r2SCAN predicts that neutral antisite platinum on the titanium sublattice (Pt_Ti) in TiCo₂Pt in P4₂/mmc, #131 (cell size N_atoms = 32) (remark: doubtful) has a density of states within about 0.4 eV of the Fermi level of 0.545 states/eV per atom, a spin polarisation near the Fermi level of -71.87 %, a net spin moment of the cell of 17.89 μB and a largest spin moment on one atom of 1.617 μB.

r2SCAN+SOC gives Ba₁₅LaBi₄Se₈ in Pm, #6 a density of states within about 0.4 eV of the Fermi level of 0.680 states/eV per atom.

HSE06 predicts that lithium at the silver position (Li_Ag) in PtAgCu₅Al in R3m, #160 (on 1 of 4 sublattice sites) has a density of states within about 0.4 eV of the Fermi level of 0.273 states/eV per atom.

HSE06 predicts that ScHf₂Al₉ in P4/mmm, #123 has a density of states within about 0.4 eV of the Fermi level of 0.311 states/eV per atom.

PBEsol gives manganese at the platinum position (Mn_Pt) (site 1 of 2) in Pt₂Al in Pnma, #62 (on 1 of 16 sublattice sites) a density of states within about 0.4 eV of the Fermi level of 0.360 states/eV per atom, a spin polarisation near the Fermi level of -2.47 %, a net spin moment of the cell of 4.154 μB and a largest spin moment on one atom of 3.690 μB.

HSE06 gives zirconium at the yttrium position (Zr_Y) (next to 12 Si) in Y₂PtSi₃ in P6/mmm, #191 (on 1 of 8 sublattice sites) a density of states within about 0.4 eV of the Fermi level of 0.252 states/eV per atom.

r2SCAN gives a neutral C vacancy in Ti2VC in P63/mmc (32-atom cell) (remark: doubtful: the cells may differ in a second way, such as a distortion that only some of them made, so their differences needn't come from the stated change) a density of states within about 0.4 eV of the Fermi level of 0.949 states/eV per atom.

r2SCAN predicts that Cu2GeSSe2 in Cm has a density of states within about 0.4 eV of the Fermi level of 0.215 states/eV per atom.

PBEsol gives antimony at the silicon position (Sb_Si) in LuPd₂Si in Pnma, #62 (on 1 of 8 sublattice sites) a density of states within about 0.4 eV of the Fermi level of 0.390 states/eV per atom.

HSE06 gives a neutral Y vacancy (next to 3 C) in Y6C2N in C2/m (36-atom cell) (remark: doubtful: the average over energy may be far from the value at the Fermi level itself, and can even change the other way) a density of states within about 0.4 eV of the Fermi level of 0.519 states/eV per atom.

PBEsol gives a neutral germanium monovacancy (V_Ge) in YNi₂GeP in I4mm, #107 (cell size N_atoms = 25) a density of states within about 0.4 eV of the Fermi level of 0.609 states/eV per atom.

r2SCAN+rVV10+SOC predicts that Sn substituting for Ga in HfFeCoGa in F-43m (1 in 8) has a density of states within about 0.4 eV of the Fermi level of 0.538 states/eV per atom.

r2SCAN predicts that Ru₄Ir in P-6m2, #187 has a density of states within about 0.4 eV of the Fermi level of 0.804 states/eV per atom.

HSE06 gives neutral antisite chromium on the manganese sublattice (Cr_Mn) (site 1 of 2) in Mn₂CrGeS₆ in R3, #146 (cell size N_atoms = 30) (remark: doubtful: the run may have ended in a false, metastable or unconverged electronic or spin state) a density of states within about 0.4 eV of the Fermi level of 0.178 states/eV per atom, a spin polarisation near the Fermi level of 31.29 % and a net spin moment of the cell of 27.38 μB.

revTPSS predicts that TiAl₂ in I4₁/amd, #141 has a density of states within about 0.4 eV of the Fermi level of 0.446 states/eV per atom.

r2SCAN predicts that neutral antisite gold on the magnesium sublattice (Au_Mg) (next to 2 Au, 4 Mg and 6 Pt) in Mg₆Pt₅Au in P2/m, #10 (cell size N_atoms = 24) has a density of states within about 0.4 eV of the Fermi level of 0.224 states/eV per atom.

r2SCAN+rVV10 predicts that a neutral Se vacancy (next to 1 Cr, 2 Ti and 1 V) in CrTiVSe4 in P1 (35-atom cell) has a density of states within about 0.4 eV of the Fermi level of 0.434 states/eV per atom, a spin polarisation near the Fermi level of 72.94 %, a net spin moment of the cell of 36.97 μB and a largest spin moment on one atom of 3.546 μB.

SOGGA gives Pt₄Ni in C2/m, #12 (remark: doubtful: the average over energy may be far from the value at the Fermi level itself, and can even change the other way) a density of states within about 0.4 eV of the Fermi level of 1.463 states/eV per atom.

AM05 predicts that a neutral Fe vacancy in FeCoSi in P-62m (27-atom cell) has a density of states within about 0.4 eV of the Fermi level of 0.940 states/eV per atom, a spin polarisation near the Fermi level of -52.49 %, a net spin moment of the cell of 22.93 μB and a largest spin moment on one atom of 2.516 μB.

r2SCAN gives chromium at the molybdenum position (Cr_Mo) in NbMoAlC in P6₃mc, #186 (on 1 of 8 sublattice sites) a density of states within about 0.4 eV of the Fermi level of 0.452 states/eV per atom.

r2SCAN+SOC predicts that a neutral palladium monovacancy (V_Pd) (site 1 of 5) in Pd₁₂CuSb₃ in P4/mmm, #123 (cell size N_atoms = 32) has a density of states within about 0.4 eV of the Fermi level of 0.423 states/eV per atom.

PBEsol predicts that neutral antisite gallium on the titanium sublattice (Ga_Ti) (next to 2 Ga, 4 Ir and 8 Ti) in Ti₅IrGa₂ in I4/mmm, #139 (cell size N_atoms = 32) has a density of states within about 0.4 eV of the Fermi level of 0.853 states/eV per atom.

PBEsol predicts that platinum at the palladium position (Pt_Pd) in Hf₂PdSb₃ in P-4m2, #115 (on 1 of 4 sublattice sites) has a density of states within about 0.4 eV of the Fermi level of 0.545 states/eV per atom.

HISS predicts that NbNiSi in Imma, #74 has a density of states within about 0.4 eV of the Fermi level of 0.430 states/eV per atom.